Simulation summary

Task: estimate the RPBE//rev-vdW-DF2 result for Ti3Si (P4_2/n, No. 86).
Answer: enthalpy of formation at 298 K (harmonic approximation) -0.493 eV atom⁻¹

Task: estimate the r2SCAN+rVV10//rev-vdW-DF2 result for hcp MoH (remark: not checked against measurements).
Answer: enthalpy of formation at 298 K from solid Mo and H2 gas at 1 bar (harmonic approximation) -0.019 eV atom⁻¹

Task: estimate the rev-vdW-DF2 result for AlSc2 (P6_3/mmc, No. 194).
Answer: enthalpy of formation at 298 K (harmonic approximation) -0.366 eV atom⁻¹

Task: estimate the optB88-vdW//rev-vdW-DF2 result for ScZn12 (I4/mmm) (remark: not checked against measurements).
Answer: enthalpy of formation at 298 K (harmonic approximation) -0.127 eV atom⁻¹